{"formula": "splitting of chemisorbed Al(CH2CHCH2)Cl2 into adsorbed Al(CH2CHCH2)Cl and a chlorine adatom on Al-terminated NiAl(100)", "xc": "RPBE//rev-vdW-DF2", "remark": "this method puts whole depositions too far uphill", "energy change of the surface reaction, each species adsorbed on its own [eV]": -0.32}
{"formula": "decomposition of CH3C(CH2)NCH2* into CH3C(CH2)NCH* and H* over Ni/Si-terminated NiSi(010) (lattice constants ordered b < a < c)", "xc": "RPBE//rev-vdW-DF2", "remark": "not checked against measurements", "energy change of the surface reaction, each species adsorbed on its own [eV]": 0.69}
{"formula": "reaction Cu(hfac)(vtms)* + H* → Cu(vtms)* + Hhfac* on Al/Cu-terminated θ-CuAl2(101)", "case": "Hhfac: hexafluoroacetylacetone (enol), hfac: hexafluoroacetylacetonate, vtms: vinyltrimethylsilane, SiC5H12", "xc": "RPBE//rev-vdW-DF2", "remark": "this method puts whole depositions too far uphill", "energy change of the surface reaction, each species adsorbed on its own [eV]": -0.13}
{"formula": "the reaction CH3CH2CHC* → CH3CHCHC* + H* on Rh(100)", "xc": "RPBE//rev-vdW-DF2", "remark": "not checked against measurements", "energy change of the surface reaction, each species adsorbed on its own [eV]": 0.01}
{"formula": "the reaction CH3OH* → CH3* + OH* on Ir(211) precovered with 9.1 CO per nm²", "case": "1.09 nm² cell", "xc": "r²SCAN+rVV10//rev-vdW-DF2", "remark": "not checked against measurements", "energy change of the surface reaction, each species adsorbed on its own [eV]": 0.40}
{"formula": "splitting of chemisorbed AlH2(CH3) into adsorbed AlH(CH3) and a hydrogen adatom on Al-terminated Ni2Al3(10-11)", "xc": "RPBE//rev-vdW-DF2", "remark": "this method puts whole depositions too far uphill", "energy change of the surface reaction, each species adsorbed on its own [eV]": -0.10}
{"formula": "GaAs(110) passivated by one OH on each outermost Ga and one H on each outermost As", "case": "etch step *Ga + *AsH2 + HBr(g) → *Ga-Br + AsH3(g) (HBr turning AsH2 into AsH3; once the site has reacted with 1 HBr), cell area 1.35 nm²", "xc": "HSE06-D3(BJ)//r²SCAN+rVV10", "remark": "not checked against measurements; other bonds change too; the surface is metastable, as it has a lower form", "lowest reaction energy found among the sites, separated reactants to separated products [eV]": -0.27}
{"formula": "reaction Ti(CH3)(Cp)* → Ti(Cp)* + CH3* on Si/Ti-terminated C54-TiSi2(131) (axes a < b < c)", "xc": "optB88-vdW//rev-vdW-DF2", "remark": "this method puts whole depositions too far uphill", "energy change of the surface reaction, each species adsorbed on its own [eV]": 0.65}
{"formula": "LaF3(0001)", "case": "ligand transfer F* + SiF2Cl2 → Cl* + SiF3Cl, which hands Cl to a top La atom (originally bonded to 9 F), 1.33 nm² cell", "xc": "HSE06-D3(BJ)//r²SCAN+rVV10", "remark": "not checked against measurements; other bonds change too", "reaction energy from the most stable bound state found to the separated products [eV]": 0.84}
{"formula": "Ru(10-10) with 1.1×10¹⁴ Br/cm² on its terrace", "case": "etch step *Ru + *Br → RuBr(g) (the Ru is an adatom, and takes Br from the terrace), cell area 0.92 nm²", "xc": "RPBE//r²SCAN+rVV10", "remark": "not checked against measurements; another form of the site takes a further ligand with no barrier; its electronic state is in doubt; r2SCAN+rVV10's magnetism here may be an artefact", "ΔEr for forming the adsorbed products, before they desorb [eV]": -0.03}
{"formula": "GeSe (amorphous)", "case": "reaction Ge-Se + HCl → Ge-Cl + H-Se of one molecule with one Ge-Se bond, minimum over the sampled bonds of this type", "xc": "rev-vdW-DF2 on r²SCAN+rVV10 geometries", "remark": "the same calculation in r2SCAN+rVV10 missed its lab check on reaction energies; a learned potential made the glass", "energy of reaction from the separated gas molecule and glass, negative when energetically favored [eV]": -0.05}
{"formula": "reaction SiH3CH3* → SiH2CH3* + H* on Si-terminated tetragonal WSi2(112) precovered with 4.0 N(CH3)2 per nm²", "case": "A = 1.24 nm²", "xc": "r²SCAN+rVV10//rev-vdW-DF2", "remark": "not checked against measurements", "energy change of the surface reaction, each species adsorbed on its own [eV]": -0.67}
{"formula": "F-terminated Si(111) (one F per surface Si atom)", "case": "etch step (*Si)2SiF2 + Br2(g) → (*Si)SiBrF2 + *SiBr (Br2 breaking the Si-Si back bond; once the site has reacted with 1 F2), in-plane cell area of 1.15 nm²", "xc": "HSE06-D3(BJ)//r²SCAN+rVV10 with a ωB97M-V cluster correction", "remark": "not checked against measurements; an adsorbed atom starts beneath the surface; other bonds change too", "product energy relative to the separated reactants [eV]": -1.16}
{"formula": "decomposition of chemisorbed or physisorbed Hf(NH3)I3 to surface-bound Hf(NH3)I2 and I on Hf/N-terminated HfN(100)", "xc": "optB88-vdW//rev-vdW-DF2", "remark": "this method puts whole depositions too far uphill", "energy change of the surface reaction, each species adsorbed on its own [eV]": 0.05}
{"formula": "α-quartz SiO2(0001) with 9.7 F per nm²", "case": "etch step (*O)SiF3 + *Si-F → *O-*Si + SiF4(g) (SiF4 leaving, with a neighbour's F; once the site has reacted with 1 HF), 1.44 nm² cell", "xc": "r²SCAN+rVV10", "remark": "not checked against measurements; the atom is taken from another neighbour than the equation's", "reaction energy (to the separated products, at the best site found) [eV]": 2.21}
{"formula": "otherwise hydrogen-terminated Si(110) surface", "case": "reaction GeCl3* + H* → GeCl2* + HCl(g) (elimination from an adsorbed fragment; the group's Cl leaves with the other site's H, and its Ge atom bonds to that site) at two bonded surface atoms (Ge-GeCl3 and Ge-H), simulation cell of area 1.25 nm²", "xc": "r²SCAN+rVV10", "remark": "not checked against measurements", "E(separated products) − E(initial state) [eV]": 2.06, "reaction energy excluding product desorption [eV]": 1.81, "gaseous product desorption energy [eV]": 0.25}
{"formula": "decomposition of adsorbed Co(PF3)2 to adsorbed Co(PF3) and adsorbed PF3 on Co/Si-terminated CoSi2(110)", "xc": "optB88-vdW//rev-vdW-DF2", "remark": "this method puts whole depositions too far uphill", "energy change of the surface reaction, each species adsorbed on its own [eV]": -1.46}
{"formula": "HCO* → CO* + H* on the Al-terminated D0₂₃ ZrAl3(110) surface", "xc": "r²SCAN+rVV10//rev-vdW-DF2", "remark": "not checked against measurements", "energy change of the surface reaction, each species adsorbed on its own [eV]": 0.31}
{"formula": "clean InAs(110) surface", "case": "etch step (*As)2(*AsH)InF → the surface without it + InF(g) (InF leaving; once the site has reacted with 1 HF), cell area 1.57 nm²", "xc": "rev-vdW-DF2//r²SCAN+rVV10", "remark": "not checked against measurements; it's only for a move to another site", "ΔEr for forming the adsorbed products, before they desorb [eV]": 1.01}
{"formula": "θ-TaN(0001) capped by a complete NH layer in place of the next N plane", "case": "reaction N-TaCl4* + H → N-TaCl3* + HCl (ligand's removal by a hydrogen atom; following N-H* + TaCl5 → N-TaCl4* + HCl; the grafted Ta is bonded to one N of the surface), surface supercell of 0.89 nm²", "xc": "RPBE//r²SCAN+rVV10", "remark": "not checked against measurements; a structure isn't fully relaxed; its electronic state is in doubt; other bonds change too", "product-complex energy relative to the separated reactants (products adsorbed, not yet desorbed) [eV]": -2.81, "product desorption energy [eV]": 0.14}
{"formula": "reaction NiH(tmeda)Cl* → Ni(tmeda)Cl* + H* on Ni(111)", "case": "tmeda: tetramethylethylenediamine", "xc": "optB88-vdW//rev-vdW-DF2", "remark": "this method puts whole depositions too far uphill", "energy change of the surface reaction, each species adsorbed on its own [eV]": -0.02}
{"formula": "reaction HI* + O* → OH* + I* on Sc/Si-terminated ScSi(010) (axes c < a < b)", "xc": "optB88-vdW//rev-vdW-DF2", "remark": "not checked against measurements", "energy change of the surface reaction, each species adsorbed on its own [eV]": -2.27}
{"formula": "β-phase Si3N4 (10-10) surface functionalized with NH2 at 4.5 groups/nm² and NH at 4.5 groups/nm²", "case": "etch step (*N)2SiF2 + HF(g) + H2O(g) → (*N)SiF3 + *NH + H2O(g) (HF breaking the Si-N back bond, with H2O as the proton's relay; once the site has reacted with 1 HF), in-plane cell area of 1.32 nm²", "xc": "HSE06-D3(BJ)//r²SCAN+rVV10", "remark": "not checked against measurements; other bonds change too", "energy of the separated products relative to the separated reactants for the best site found [eV]": -1.17}
{"formula": "amorphous hydrogenated silicon with 10 at.% hydrogen content (simulated as H12Si108)", "case": "reaction Si-H + H2S → Si-SH + H2 of one molecule with one Si-H bond, at a single 1.5 Å bond chosen to give a low transition state, with the attacked Si bonded to 1 H and 3 Si and the departing H bonded to 1 Si", "xc": "r²SCAN+rVV10", "remark": "this method missed its lab check on reaction energies; a learned potential made the glass; some cells of the glass have a lower form", "ΔE_rxn (vs. free molecule + empty glass, by-product removed to the gas phase, negative = favourable) [eV]": -0.28}
{"formula": "surface step IrCl(CO)(ads) → IrCl(ads) + CO(ads) on Al/Ir-terminated IrAl(110) with a preadsorbed I coverage of 4.9 nm⁻²", "case": "A = 1.02 nm²", "xc": "optB88-vdW//rev-vdW-DF2", "remark": "this method puts whole depositions too far uphill", "energy change of the surface reaction, each species adsorbed on its own [eV]": -0.29}
{"formula": "reaction Al(CH3CH(CH2)CH3)(iPr-amd)* → Al(CH3CH(CH2)CH3)* + iPr-amd* on Al/Cu-terminated η2-CuAl(001) (axes b < c < a)", "case": "iPr-amd: N,N'-diisopropylacetamidinate", "xc": "rev-vdW-DF2", "remark": "this method puts whole depositions too far uphill", "energy change of the surface reaction, each species adsorbed on its own [eV]": 0.26}
{"formula": "reaction Ru(Me-amd)* + H* → Ru* + HMe-amd* on Al/Ru-terminated RuAl(110)", "case": "HMe-amd: N,N'-dimethylacetamidine, Me-amd: N,N'-dimethylacetamidinate", "xc": "rev-vdW-DF2", "remark": "this method puts whole depositions too far uphill", "energy change of the surface reaction, each species adsorbed on its own [eV]": 0.48}
{"formula": "BSG oxide with a 4:15 B-to-Si atomic ratio (simulation cell Si30B8O72)", "case": "reaction Si-O + H2 → Si-H + H-O of one molecule with one Si-O bond, one representative site, d(Si–O) = 1.63 Å, ∠Si–O–Si = 126°, attacked Si bound to 4 O, leaving O to 2 Si", "xc": "rev-vdW-DF2 on r²SCAN+rVV10 geometries", "remark": "the same calculation in r2SCAN+rVV10 missed its lab check on reaction energies; the glass is a bond-switching model", "energy of reaction from the separated gas molecule and glass, negative when energetically favored [eV]": 1.44}
{"formula": "Ge(001)-(2×1), bare except at the reaction site", "case": "reaction SiH2Cl* → SiHCl* + H* (decomposition of an adsorbed fragment; the group's H moves to a surface Ge atom that is three or more bonds from its site, and its Si atom bonds to a surface Ge atom that is two bonds from its site) at the two atoms of one dimer (Ge-SiH2Cl and Ge-Cl), surface supercell of 2.56 nm²", "xc": "r²SCAN+rVV10", "remark": "not checked against measurements; a state with two lone dangling bonds may have a lower, spin-polarized form; other bonds change too; the reference surface relaxed to a lower form", "reaction energy, E(products) − E(reactants) [eV]": 0.30}
{"formula": "amorphous WO3", "case": "reaction W-O + NH3 → W-NH2 + H-O of one molecule with one W-O bond, at one 1.83 Å bond picked for a low product, with the attacked W bonded to 6 O, and the leaving O to 2 W at an angle of 112° to the bond", "xc": "PBE0-D3(BJ) on r²SCAN+rVV10 geometries", "remark": "the same calculation in r2SCAN+rVV10 missed its lab check on reaction energies; a learned potential made the glass; other bonds change too; its cells are open ones, with large voids; the search is unsure in glasses with a metal; the attacked bond doesn't fully break", "energy of reaction from the separated gas molecule and glass, negative when energetically favored [eV]": -0.35}
{"formula": "SiH4* → SiH3* + H* on the Ni-terminated (100) surface of δ-Ni2Si (b < a < c setting) with 2.9 PF3/nm² preadsorbed", "case": "A = 1.05 nm²", "xc": "RPBE//rev-vdW-DF2", "remark": "not checked against measurements; the layer rearranges into a higher form than its reference, and a lower one may exist", "energy change of the surface reaction, each species adsorbed on its own [eV]": -0.23}
{"formula": "hydroxylated monoclinic HfO2(-111), with 2.3 terminal OH, 2.3 bridging OH and 2.3 H2O per nm²", "case": "reaction O-H* + MoO2Cl2 → O-MoO2Cl* + HCl (first ligand exchange), 1.31 nm² cell", "xc": "HSE06-D3(BJ)//r²SCAN+rVV10", "remark": "not checked against measurements; other bonds change too", "energy of the separated products relative to the separated reactants [eV]": -1.51, "reaction energy ΔE from non-interacting reactants to adsorbed products, desorption not included [eV]": -2.04, "gaseous product desorption energy [eV]": 0.53}